Calculated properties

With HSE06 on r2SCAN geometries, we obtain for a Ga atom (bonded to 4 O; 3.99 Å from the defect) at interstitial H (charge -1; as H on metal; nearest metals Ga at 1.6 Å, Zn at 1.8 Å, Ga at 3.0 Å, Ga at 3.1 Å and Ga at 3.2 Å) in amorphous gallium zinc oxide with an atomic Ga:Zn ratio of 2:1 (remark: such values missed their lab check; a learned potential made the glass; usually not the lowest form at this charge; includes a lasting rearrangement of the glass) a C_Q (e²qQ/h) of ⁷¹Ga of -19.9 MHz.